| Formula | Symmetry | Case | Method | Remark | Result |
|---|---|---|---|---|---|
| ordered Hg0.5Zn0.5S0.5Se0.5 | Pm | (010) surface plane, film thickness 14.1 Å | DFT-r2SCAN | - | ionization potential (IP) 5.76 eV |
| Y4BiTe3 | Cmmm | - | DFT-r2SCAN | - | formation energy per atom -1.45 eV/atom |
| BaSi | Pnma | neutral Ba vacancy defect, 32-atom simulation cell, Si-rich chemical potentials | DFT-PBEsol | - | energy of formation 1.24 eV |
| HfV2O7 | Pa-3 | In on the vanadium site, substituted fraction x = 1/8 | DD-RSH-CAM | doubtful | calculated widest band gap in the vicinity of the Fermi level 2.774 eV; calculated gap between the highest occupied and lowest unoccupied levels 2.774 eV |
| Pd2CuAl4 | P4/mmm | Ga on the Al site, substituted fraction x = 1/16 | DFT-PBEsol | - | DOS within ~0.4 eV of E_F 0.300 states/eV per atom |
| HfSe2 | - | sheet | HISS | - | calculated widest band gap in the vicinity of the Fermi level 1.733 eV; calculated gap between the highest occupied and lowest unoccupied levels 1.733 eV |
| CrTi2ZrN4 | R3m | - | PBEsol+DMFT | - | calculated E_gap 0.00 eV |
| PtS | P4_2/m | Hf on the Pt site (site 1 of 3), substituted fraction x = 1/16 | DFT-HSE06 | doubtful: it includes the strain energy of another functional's geometry | energy of substitution -0.81 eV |
| ScAlTe3 | R-3 | - | DFT-r2SCAN | - | G_VRH 22.81 GPa; VRH Young's modulus 57.57 GPa; elastic stiffness constant C11 75.09 GPa; elastic stiffness constant C12 24.11 GPa; elastic stiffness constant C13 22.51 GPa; elastic stiffness constant C33 74.32 GPa |
| Rh2O3(II)-type Fe2O3 | - | (100) surface plane, film thickness 6.9 Å | DFT (LDA) | - | DOS within ~0.2 eV of E_F 1.122 states/eV per atom; spin polarisation of the electronic states near the Fermi level -18.54 %; maximum site-projected spin moment 3.233 μ_B |
| La5Ag3 | P4/mmm | (110) surface plane, film thickness 13.3 Å | vdW-DF2 | - | calculated E_gap 0.00 eV |
| ordered GaP0.4Sb0.6 | R3m | (11-20) surface plane, film thickness 8.3 Å | PET-OMAD-S (machine-learned potential) | - | surface energy σ 0.51 J m-2 |
| Pt2Al3 | P-3m1 | Hg on the Al site (6-fold site), substituted fraction x = 1/18 | DFT-r2SCAN | doubtful | energy of substitution 2.44 eV |
| Sr3ZnIn | Cmcm | (001) surface plane, film thickness 11.3 Å | r2SCAN+D3(BJ)-ATM+SOC | - | workfunction 2.87 eV |
| PtNi2CuAl2 | P4mm | (110) surface plane, film thickness 4.1 Å | DFT-PBEsol | - | workfunction 4.95 eV |
| Fe2BiSbO8 | Immm | - | DFT-PBEsol | not the ground state; doubtful | G_VRH 70.75 GPa; VRH Young's modulus 183.9 GPa; highest zone-center phonon frequency of the computed cell 651.4 cm⁻¹; ΔE_mix vs. Cmmm FeBiO4 and Cmmm FeSbO4 6.229 meV atom⁻¹; VRH Poisson's ratio 0.299; polycrystalline P-wave velocity 5.919 km s⁻¹ |